DFT results

CuO(g) + e⁻ → Cu⁻(g) + O(g) was studied in PBE0-D3(BJ)//ωB97X-D3(BJ) (remark: not checked against measurements), where its thermochemical threshold at 0 K equals 1.61 eV.
the gas-phase ion-pair formation e⁻ + GaBr3(thf) → GaBr2(thf)⁺ + Br⁻ + e⁻ (thf: tetrahydrofuran) was studied in ωB97M-V//ωB97X-D3(BJ) (remark: not checked against measurements), where its thermochemical threshold at 0 K equals 6.74 eV.
the gas-phase dissociative electron attachment e⁻ + cyclohexanone → C6H9O⁻ (SMILES O=C1[CH]CCCC1) + H was studied in ωB97M-V//ωB97X-D3(BJ) (remark: not checked against measurements), where its thermochemical threshold at 0 K equals 2.37 eV.
the gas-phase electron-impact dissociative ionization e + HfF3(OH) → HfF2(OH)⁺ + F + 2e was studied in ωB97M-V//ωB97X-D3(BJ) (remark: not checked against measurements), where its thermochemical threshold at 0 K equals 14.35 eV.
dissociative electron attachment to gas-phase CH2ClCH2Cl giving CH2ClCHCl⁻ (a weakly bound complex of fragments) + H (parent molecule: 1,2-dichloroethane) was studied in PBE0-D3(BJ)//ωB97X-D3(BJ) (remark: not checked against measurements), where its thermochemical threshold at 0 K equals 1.08 eV.
Within PBE0-D3(BJ)//ωB97X-D3(BJ), the gas-phase dissociative ionization e⁻ + CF3OH → CF2OH⁺ + F + 2 e⁻ (parent molecule: trifluoromethanol) is found to have a thermochemical threshold at 0 K of 13.13 eV.
Within ωB97M-V//ωB97X-D3(BJ), the gas-phase dissociative electron attachment e⁻ + HfCpMe3 → HfMe3⁻ + Cp (remark: not checked against measurements) is found to have a thermochemical threshold at 0 K of 4.38 eV.
Within PBE0-D3(BJ)//ωB97X-D3(BJ), the gas-phase ion-pair formation e⁻ + PdCl2(PMe3) → PdCl(PMe3)⁺ + Cl⁻ + e⁻ (remark: not checked against measurements) is found to have a thermochemical threshold at 0 K of 6.92 eV.